Calculated properties

[r2SCAN+rVV10] titanium dibromide [Fm-3m]: net magnetic moment μ = 0.67 μ_B/atom
[PBEsol] NiHfO3 [R3c], using the NiTiO3 cell parameters: net magnetic moment μ = 0.00 μ_B/atom
[revPBE] LaSb2FeO6 [R3], under 7.5 GPa pressure: net magnetic moment μ = 0.50 μ_B/atom
[PBE] CoAu2AgSn4 [P2/m]: net magnetic moment μ = 0.08 μ_B/atom
[PBE+U] LiMn3Ni4O12 [Im-3]: net magnetic moment μ = 0.70 μ_B/atom
[PBE] VMo2S6, freestanding sheet: net magnetic moment μ = 0.04 μ_B/atom
[PBEsol] BaFe2P2Cl2 [C2/m]: net magnetic moment μ = 0.38 μ_B/atom
[PBE] MnCoPd3Ni3 [P4mm], +2% strain applied along the [001] axis: net magnetic moment μ = 1.04 μ_B/atom
[PBEsol] Be12Cr [I4/mmm]: net magnetic moment μ = 0.11 μ_B/atom [lab value: saturation moment per atom = 0.023 μB (Mn12Th type)]
[PBEsol] Fe3CoPdNi [P4mm]: net magnetic moment μ = 1.89 μ_B/atom
[PBE] PbTi2HfO6 [R32]: net magnetic moment μ = 0.16 μ_B/atom
[r²SCAN] monoclinic CuF2 [P21/c] (remark: not the ground state): net magnetic moment μ = 0.33 μ_B/atom
[WC] LiMnF3 [R-3] (remark: not the ground state): net magnetic moment μ = 1.00 μ_B/atom
[PBEsol] BaCoOSe [Cmcm], +1.2% (001) biaxial strain: net magnetic moment μ = 0.73 μ_B/atom
[r²SCAN] Cr2Si [P-3m1] (remark: doubtful): net magnetic moment μ = 0.66 μ_B/atom
[r²SCAN] InCoO3 [Pm-3m]: net magnetic moment μ = 0.00 μ_B/atom
[PBE] manganese metagermanate [R3], using the MnSnO3 cell parameters: net magnetic moment μ = 0.00 μ_B/atom
[r²SCAN] MnFe2Pd4Pt5 [Pmm2], +2% uniaxial strain along [010], other dimensions held: net magnetic moment μ = 1.17 μ_B/atom
[PBE+U] CaGd2Se4 [Pnma]: net magnetic moment μ = 0.00 μ_B/atom
[r²SCAN] RuFe [Pm-3m]: net magnetic moment μ = 1.96 μ_B/atom
[r²SCAN] NbCo2Pt [P4/mmm]: net magnetic moment μ = 0.23 μ_B/atom
[PBE] FeCo9 [P-6m2], +3% strain applied along the [1-100] axis: net magnetic moment μ = 1.68 μ_B/atom
[r²SCAN] Pb2TiRuO6 [Pmm2]: net magnetic moment μ = 0.20 μ_B/atom
[PBEsol] HFeO2 [C2/c]: net magnetic moment μ = 0.00 μ_B/atom
[PBE] Mo2Ni3P [P63/mmc]: net magnetic moment μ = 0.07 μ_B/atom
[PBE+U] CdCrGeO5 [C2/c]: net magnetic moment μ = 0.25 μ_B/atom
[r²SCAN] monoclinic sodium nickelate (remark: not the ground state): net magnetic moment μ = 0.00 μ_B/atom
[PBE+U] Gd5Fe2B6 [R-3m]: net magnetic moment μ = 2.71 μ_B/atom
[PBEsol] Fe2Co3Ni3 [P4mm], (001)-plane biaxial strain: +3%, cell clamped out of plane: net magnetic moment μ = 1.51 μ_B/atom
[PBEsol] Co2AgCu3 [Pm]: net magnetic moment μ = 0.51 μ_B/atom
[rVV10] Cd2FeClBr5 [P3m1], -2.25% biaxial strain in the (0001) plane, other dimensions held: net magnetic moment μ = 0.44 μ_B/atom
[r²SCAN] Na2AgMnO3 [P42/mnm]: net magnetic moment μ = 0.52 μ_B/atom